First-principles data

compound; symmetry; theory; result
Ba2CrF6; #64; r2SCAN+U; "dE_g/dP -71.5 meV/GPa; theoretical volume deformation potential of the band gap aV 4.30 eV; theoretical volume deformation potential of the minimum direct band gap 4.19 eV; slope of ln(magnetic moment) vs. ln(volume) 0.03; hydrostatic bulk modulus 60.2 GPa"
SrMg2Ir2B; P4/mmm; DFT-r2SCAN; formation energy per atom -0.4 eV per atom